First-principles data

Ru₃PtAl₄ in R3̄m, rhombohedral was studied in PBEsol+DMFT, where its largest screened d-shell local moment in the paramagnetic phase equals 0.072 μ_B and its maximum instantaneous local moment of a d shell equals 1.356 μ_B.
The (110) surface of InGaNAs in Pmc21 (13.2 Å film) was studied in r2SCAN, where its ionization potential (IP) equals 5.30 eV.
The (11-20) surface of CsLaTe2 in R3m (9.3 Å film) was studied in PBEsol, where its electron affinity (EA) equals 2.56 eV.
The (0001) surface of MgCoO3 in R-3 (13.5 Å film) was studied in r2SCAN, where its maximum site-projected spin moment equals 0.748 μ_B.
Within r2SCAN+rVV10, YAuAgIn(110) surface in F4̄3m, cubic (thickness t = 9.7 Å) is found to have a work function of 3.92 eV.
Ga replacing Ge (Ga_{Ge}) in Na₂GeS₃ in P2₁/c, monoclinic (dopant: Ga, 25%) was studied in r2SCAN+rVV10, where its computed widest band gap in the vicinity of the Fermi level equals 2.800 eV and its computed energy of the lowest unoccupied state relative to the highest occupied state equals 0.000 eV.
Within r2SCAN, Fe₂RhAu in P4/mmm, tetragonal is found to have a near-Fermi-level density of states (DOS, window half-width ≈ 0.4 eV) of 0.632 states/eV per atom, a spin polarization ratio near the Fermi energy of -61.28 % and a maximum site-projected spin moment of 3.273 μ_B.
Sc₂ZrS in C2/m, monoclinic was studied in r2SCAN+D3(BJ), where its computed Eg equals 0.00 eV.
Nb replacing Mo (Nb_{Mo}) in MoRu₅ in Amm2, orthorhombic (substitution level 1/6) was studied in PBEsol, where its energy of substitution equals -0.11 eV.
Within HSE06, LaRu₂GeN(100) surface in Cmcm, orthorhombic (thickness t = 3.9 Å) is found to have a near-Fermi-level density of states (DOS, window half-width ≈ 0.2 eV) of 0.402 states/eV per atom.
Within SCAN+rVV10, Se substituting for Cu in Cu2CdSiS4 in Pmn21 (1 in 8) (remark: doubtful: it includes the strain energy of another functional's geometry) is found to have an energy of substitution of 2.43 eV.
Within r2SCAN, the (100) surface of La5PSb4 in I4/mmm (9.0 Å film) is found to have an electron affinity (EA) of 3.43 eV.